Computed values

PBEsol on r²SCAN+rVV10 geometries gives a free-standing (0001) film of 7 cation layers cut from wurtzite (P63mc) ZnO (2×2 cell, with 2 × (OH⁻ added on the positive face and H⁺ added on the negative face), doped with 1 Ca for Zn per 36 Å² cell, dopants in the outermost cation layer at the polarization's positive face) (remark: not checked against measurements; sensitive to the arrangement of H) a ΔE$_{vac}$(doped) − ΔE$_{vac}$(undoped) with ΔE$_{vac}$ taken as positive minus negative polar face of 0.38 eV.